Calculated properties

tetragonal InCdLa6C2 [P4/mmm] was studied in LAK (remark: doubtful: it includes the strain energy of another functional's geometry), where its energy of formation equals -0.33 eV/atom. Within DFT (PBE), D022 Al3Hf is found to have an energy of formation of -0.39 eV/atom. Within DFT (PBE), rhombohedral AlIn4As5 [R3m] is found to have an energy of formation of -0.27 eV/atom. Pb2SSe [Pmm2] was studied in DFT (PBE), where its energy of formation equals -0.54 eV/atom. Within DFT (PBEsol), AlVO4 [I-4m2] (remark: doubtful: it includes the strain energy of another functional's geometry) is found to have an energy of formation of -2.51 eV/atom. rhombohedral GaInSc2Se6 [R3] was studied in DFT-LDA (remark: doubtful: it includes the strain energy of another functional's geometry), where its energy of formation equals -1.03 eV/atom. Within PET-OMat-S (machine-learned potential), hexagonal Ga2Mn3Lu3Si [P-6] is found to have an energy of formation of -0.39 eV/atom. Within DFT (r2SCAN), trigonal Mo2Nb3TiC3 [P3m1] is found to have an energy of formation of -0.51 eV/atom. monoclinic Mn3Na4K2O6 [C2/c] was studied in PBE+U, where its energy of formation equals -1.65 eV/atom. Within SCAN, tetragonal Zr3HfSi4O4 [I4mm] (remark: doubtful: it includes the strain energy of another functional's geometry) is found to have an energy of formation of -1.96 eV/atom. Within DFT-LDA, CsCl-type ZrCu (remark: doubtful: it includes the strain energy of another functional's geometry) is found to have an energy of formation of -0.11 eV/atom. Within DFT (r2SCAN), trigonal AuLi2Cl3 [P-3m1] is found to have an energy of formation of -1.32 eV/atom. Within DFT (PBE), cubic Ni3Pd [Fm-3m] is found to have an energy of formation of 0.12 eV/atom. Within PET-MAD-S 1.6 (machine-learned potential), orthorhombic SnCa2S4 [Ama2] is found to have an energy of formation of -1.57 eV/atom. Within r2SCAN+D3(BJ), trigonal Mo2W2SSe7 [P3m1] is found to have an energy of formation of -0.72 eV/atom. Within PBE+D3(BJ), WMoS4 [P-6m2] is found to have an energy of formation of -0.99 eV/atom. Within DFT (PBE), tetragonal InFe2Hf2 [P4/mbm] is found to have an energy of formation of -0.18 eV/atom. Within PBE+D3(BJ), trigonal Hf3S2Se3Te [P3m1] is found to have an energy of formation of -1.36 eV/atom. Experiment gives KCl (Fm-3m) a formation enthalpy of -436 kJ/mol (NaCl type). Within PET-OMat-S+D3(BJ) (machine-learned potential), rock salt KCl is found to have an energy of formation of -2.23 eV/atom. Within DFT (PBE), In3AsSb2 [Imm2] is found to have an energy of formation of -0.15 eV/atom. Sc2Sb2Se3Te3 [Cm] was studied in PBE+D3(BJ), where its energy of formation equals -0.77 eV/atom. monoclinic AlInCu2O4 [C2/m] was studied in RPBE, where its energy of formation equals -1.40 eV/atom. Within DFT (PBE), SrAl2Si2 [P-3m1] is found to have an energy of formation of -0.30 eV/atom. Within MACE-MPA-0 (machine-learned potential), Fe9PtNi2 [P4/mmm] is found to have an energy of formation of -0.01 eV/atom. Within DFT-LDA, trigonal Sn5C3Ge2 [P3m1] (remark: doubtful: it includes the strain energy of another functional's geometry) is found to have an energy of formation of 0.66 eV/atom. rhombohedral BiGaFe3 [R-3m] was studied in DFT (PBEsol) (remark: doubtful: it includes the strain energy of another functional's geometry), where its energy of formation equals 0.09 eV/atom. Within DFT (r2SCAN), laitakarite (Bi4Se3) (remark: doubtful: it includes the strain energy of another functional's geometry) is found to have an energy of formation of -0.29 eV/atom. Within MACE-MPA-0 (machine-learned potential), hexagonal NbCuNa2O4 [P-6m2] is found to have an energy of formation of -1.71 eV/atom. rhombohedral BiNi2Y2Sb [R3m] was studied in LAK (remark: doubtful: it includes the strain energy of another functional's geometry), where its energy of formation equals -0.69 eV/atom. Within DFT (PBEsol), tetragonal Sn2LaLiO6 [I-42m] is found to have an energy of formation of -2.15 eV/atom. W2S3Se [P3m1] was studied in rSCAN (remark: doubtful: it includes the strain energy of another functional's geometry), where its energy of formation equals -0.53 eV/atom. Experimentally, AgGaSe2 (I-42d) has a formation enthalpy of -239.4 kJ/mol, or -0.6203 eV/atom (298 K, EMF). Within DFT (PBE), chalcopyrite AgGaSe2 [I-42d] is found to have an energy of formation of -0.46 eV/atom.